Simulation summary

Crystal	Space group	System	Theory	P-wave modulus (AMSET input) [GPa]
MgAgYTe3	R3m	temperature: 600, bands: hse06, carriers: electrons, doping: 19	strained cells' stresses (r2SCAN)	61
Ag3InGa2Se6	I-4	-	strained cells' stresses (r2SCAN+rVV10)	75
AuS	P2_1/c	temperature: 600, bands: hse06, carriers: holes, doping: 19	strained cells' stresses (r2SCAN+rVV10)	86
SnPd3O8	Pmn2_1	-	strained cells' stresses (r2SCAN)	329
InTlSe2	R-3m	-	strained cells' stresses (r2SCAN+rVV10)	80
Sn3NaP3	Pmc2_1	temperature: 300, bands: hse06, carriers: holes, doping: 19	strained cells' stresses (r2SCAN)	49
Pb2S5	C2	temperature: 300, bands: hse06, carriers: holes, doping: 19	strained cells' stresses (r2SCAN+rVV10)	49
chalcopyrite SnBeAs2	-	-	strained cells' stresses (r2SCAN)	130
InGa12AlN14	Pmc21	-	strained cells' stresses (r2SCAN)	338
Zn3TeS2	Cc	-	strained cells' stresses (r2SCAN)	108
ordered SnTe0.5S0.5	Pmn2_1	temperature: 900, bands: hse06, carriers: holes, doping: 19	strained cells' stresses (r2SCAN+rVV10)	54
Ag2ZnGeS4	P-42m	temperature: 900, bands: hse06, carriers: holes, doping: 19	strained cells' stresses (r2SCAN)	93
CdAs	Pbca	temperature: 300, bands: hse06, carriers: holes, doping: 19	strained cells' stresses (r2SCAN+rVV10)	98
B-V2O5	C2/c	temperature: 900, carriers: electrons, doping: 19	strained cells' stresses (r2SCAN+rVV10)	237
In2HgTe4	R3	temperature: 600, bands: hse06, carriers: holes, doping: 19	strained cells' stresses (r2SCAN+rVV10)	38
CdHfN2	R-3m	temperature: 600, bands: hse06, carriers: holes, doping: 19	strained cells' stresses (r2SCAN)	293